DFT results

| formula | symmetry | case | functional | remark | result |
|---|---|---|---|---|---|
| AgAuHf | I4mm | - | PET-OMat-S (machine-learned potential) | - | E$_{form}$ -0.34 eV/atom |
| Fe4SbAs | Imma | - | PBEsol | - | mean atomic volume 13.9 A^3/atom |
| HfS$_5$SeSn$_2$ | P3m1 | - | r²SCAN+D3(BJ)+SOC | - | hole effective mass (harmonic mean over directions) 0.522 m₀ |
| cubic spinel CdIn$_2$O$_4$ | - | -2% biaxial strain parallel to (110) | PBEsol | without LO-TO splitting | highest-frequency Γ mode without LO–TO splitting 598 cm⁻¹ |
| MgO$_7$Sb$_2$Zn | C2 | - | r²SCAN-L | - | electron effective mass m* 0.31 m₀ |
| Au$_3$Br$_6$Cs$_2$K | C2/m | - | r2SCAN | - | mean atomic volume 52.4 A^3/atom |
| AlCuNbNi | P6$_3$mc | keeping the ZrNiCuAl lattice | r2SCAN | - | phonon-limited basal-plane resistivity at room temperature 124.6 μΩ·cm; c-axis ρ$_e$-ph at room temperature 187.8 μΩ·cm; electron-phonon coupling constant λ 0.757; average distance an electron travels between collisions at room temperature 1.578 nm |
| GeSe$_2$ | P6$_3$mc | -1.5% biaxial strain parallel to (0001) | rVV10 | without LO-TO splitting | highest-frequency Γ mode without LO–TO splitting 250 cm⁻¹ |
| CrAlH6 | R-3 | - | HSE12s | - | θ$_D$^el 674.9 K |
| ordered TlGaS$_{1.5}$Te$_{0.5}$ | P3m1 | - | HISS+SOC | - | calculated minimum direct energy gap 0.893 eV |
| S$_6$Si$_2$Ti | P-31m | - | vdW-DF2 | - | mean atomic volume 19.0 A^3/atom |
| α-Bi$_2$O$_5$Se | - | -0.8% biaxial strain parallel to (100) | r²SCAN+D3(BJ) | without LO-TO splitting | highest-frequency Γ mode without LO–TO splitting 821 cm⁻¹ |